{"formula": "B3 magnesium telluride", "xc": "AFQMC", "B0 [GPa]": 38}
{"formula": "In2BAl2Sb5", "sg": "Imm2", "xc": "PET-OMat-S (machine-learned potential)", "B0 [GPa]": 48}
{"formula": "Ca2NbN3", "sg": "C2/c", "xc": "DFT-PBEsol", "B0 [GPa]": 124}
{"formula": "NbSiSb", "sg": "P4/nmm", "xc": "PET-MAD-S 1.6 (machine-learned potential)", "B0 [GPa]": 124}
{"formula": "B4NP2As", "sg": "Cm", "xc": "DFT-PBEsol", "B0 [GPa]": 185}
{"formula": "CoCu2", "sg": "C2/m", "xc": "PET-OMat-S (machine-learned potential)", "B0 [GPa]": 154}
{"formula": "SrZrSi2O7", "sg": "C2", "xc": "rigid-ion Morse (force field)", "B0 [GPa]": 147}
{"formula": "Sn2PbGe3Te6", "sg": "P1", "xc": "DFT-r2SCAN", "B0 [GPa]": 29}
{"formula": "BaAuSi2P3", "sg": "P21/m", "xc": "MACE-MPA-0 (machine-learned potential)", "B0 [GPa]": 36}
{"formula": "ScAg2In4", "sg": "P4/mmm", "xc": "PET-MAD-S 1.6 (machine-learned potential)", "B0 [GPa]": 61}
{"formula": "SrMgAg2In2", "sg": "P-3m1", "xc": "DFT-HSE06", "B0 [GPa]": 45}
{"formula": "Nb3W3AlSn", "sg": "R3", "xc": "PET-OMAD-S (machine-learned potential)", "B0 [GPa]": 196}
{"formula": "CsLiSnBr2Cl4", "sg": "C2", "xc": "MACE-MPA-0+D3(BJ) (machine-learned potential)", "B0 [GPa]": 11}
{"formula": "Ba2SnI6", "sg": "C2/m", "xc": "rVV10", "B0 [GPa]": 16}
{"formula": "Nb3WS8", "sg": "R-3m", "xc": "rVV10", "B0 [GPa]": 47}
{"formula": "Mo4Pt3Ag", "sg": "Cmm2", "xc": "EAM (force field)", "B0 [GPa]": 139}
{"formula": "Hf2CuNi3Al2", "sg": "P-4m2", "xc": "DFT-PBEsol", "B0 [GPa]": 167}
{"formula": "Ir2In2B", "sg": "Immm", "xc": "HSE12", "B0 [GPa]": 172}
{"formula": "MgZn4SeTe4", "sg": "Imm2", "xc": "DFT-PBEsol", "B0 [GPa]": 49}
{"formula": "Ti2Ge2O7", "sg": "C2/m", "xc": "MACE-MPA-0 (machine-learned potential)", "remark": "doubtful: it relaxed to a cell whose proportions differ from the given one's by over 8%", "B0 [GPa]": 147}
{"formula": "ordered Ni2Sn0.5Si0.5O4", "sg": "F-43m", "xc": "MACE-MPA-0 (machine-learned potential)", "B0 [GPa]": 181}
{"formula": "Cd2GeTe4", "sg": "I-4", "xc": "SevenNet-l3i5 (machine-learned potential)", "B0 [GPa]": 23}
{"formula": "ordered Ti2Si0.5Sn0.5", "sg": "C2/m", "xc": "DFT-PBEsol", "B0 [GPa]": 134}
{"formula": "Co4MnFe3", "sg": "Im-3m", "xc": "PET-OMat-S (machine-learned potential)", "B0 [GPa]": 179}